halite (NaCl)
functional: MS2
hole effective mass (harmonic mean over directions): 1.346 mₑ

beta-tridymite SiO₂, +0.75% shear strain between [0001] and [1-100]
functional: PBE
strain energy: 0.132 meV per atom
stress in shear: 0.341 GPa

In₂GaAs₃ (space group I4̄m2, tetragonal)
functional: rSCAN
V/N: 26.5 A^3/atom

Ti2IrPdSi4 (space group Pm), +0.75% uniaxial strain along [010]
functional: PBE
N(E) within ~0.2 eV of EF: 0.559 states/eV per atom
strain energy: 0.255 meV per atom
uniaxial stress (tension positive): 0.793 GPa

Cd3Sc2O6 (space group R3m)
functional: LDA
hole effective mass (harmonic mean over directions): 0.792 mₑ

PtNi3SiGe3 (space group Pm)
functional: PBE
N(E) within ~0.2 eV of EF: 0.337 states/eV per atom

ordered Mg₀.₅Hg₁.₅GeSe₄ (space group C2, monoclinic), -0.8% biaxial strain in the (001) plane
functional: r2SCAN
me*: 0.11 mₑ

Zn₂SiO₄ (space group I4̄2d, tetragonal), +2.4% uniaxial strain along [001]
functional: PBE
me*: 0.32 mₑ